Calculated properties

According to rev-vdW-DF2//r2SCAN+rVV10, the etch step *RuO2 + *F → RuO2F(g) (the Ru is an adatom, and takes F from the terrace) on Ru(0001) with 1.0 F per nm² on its terrace (1.01 nm² cell) (remark: not checked against measurements) has a reaction energy excluding product desorption of -0.28 eV.

At the RPBE//rev-vdW-DF2 level, the reaction MoOBr* → MoBr* + O* on Mo(111) (remark: this method puts whole depositions too far uphill) shows a reaction energy at infinite separation of the adsorbed species of 0.19 eV.

According to rev-vdW-DF2//r2SCAN+rVV10, the reaction MoO2Cl2 → MoO2Cl* + Cl* at a full inhibitor layer of aniline (bound by aniline → C6H6N* + ½ H2; 2.0 per nm²), less one molecule per cell, on clean (0001) surface of cobalt (simulation cell cross-section 1.47 nm²) (remark: not checked against measurements) has a ΔE, separated reactants → adsorbed products of -2.71 eV.

At the ωB97M-V//r2SCAN+rVV10 level, the reaction O-[C4H12NSi]* + Hf(NEtMe)4 → O-Hf(NEtMe)3* + [C4H12NSi]NEtMe (Hf(NEtMe)4 = tetrakis(ethylmethylamido)hafnium) at a full inhibitor layer of bis(dimethylamino)dimethylsilane (bound by SiMe2(NMe2)2 + H* → SiC4H12N* + C2H7N; 2.1 per nm²) on amorphous SiO₂ film surface with an areal OH density of 4.1/nm² (simulation cell cross-section 1.45 nm²) (remark: not checked against measurements; one patch of a glass that a learned potential made; the separated products may be too high; the slab has a lower form) shows a reaction energy from the separated reactants to the separated products of -0.27 eV.